DFT results

| Compound | Symmetry | Functional | Degree of elongation of the equilibrium particle shape | Equilibrium crystal shape (ECS) flatness | Percentage of total facet area from the dominant form in the equilibrium morphology [%] | Surface energy weighted by Wulff facet area fractions [J m-2] | Energy of formation of a 5 nm nanocrystal [eV atom⁻¹] | Wulff shape sphericity Ψ |
|---|---|---|---|---|---|---|---|---|
| Zr3FeSi3 (zirconium iron silicide) | C2/m, monoclinic | r2SCAN | 1.05 | 1.01 | 14.8 | 1.97 | -0.595 | 0.95 |